Simulation summary

HfB2 (space group P6/mmm), W migration by the interstitial mechanism by PBEsol on r2SCAN geometries (remark: not checked against measurements; may not be converged with the cell's size; a lower path may be missing) -> solution energy at the highest saddle point, relative to bulk W 15.97 eV
Hf (space group P6$_3$/mmc), migration of the Si interstitial by PBEsol on r2SCAN geometries (remark: not checked against measurements) -> solution energy at the highest saddle point, relative to bulk Si 1.69 eV
Ti (space group P6$_3$/mmc), migration of the Li interstitial by PBEsol on r2SCAN geometries (remark: not checked against measurements; a lower path may be missing) -> solution energy at the highest saddle point, relative to bulk Li 2.94 eV
TaN (space group P$\bar{6}$2m), migration of the Pd interstitial by PBEsol on r2SCAN geometries (remark: not checked against measurements; may not be converged with the cell's size) -> solution energy at the highest saddle point, relative to bulk Pd 10.52 eV
Ta (space group Im-3m), Ir migration by the interstitial mechanism by optB86b-vdW on r2SCAN geometries (remark: not checked against measurements) -> solution energy at the highest saddle point, relative to bulk Ir 2.98 eV
ZrB$_2$ (space group P6/mmm), migration of the Sb interstitial by PBEsol on r2SCAN geometries (remark: not checked against measurements; may not be converged with the cell's size) -> solution energy at the highest saddle point, relative to bulk Sb 15.99 eV
W (space group Pm$\bar{3}$n), migration of the Ni interstitial by r2SCAN (remark: not checked against measurements) -> solution energy at the highest saddle point, relative to bulk Ni 5.46 eV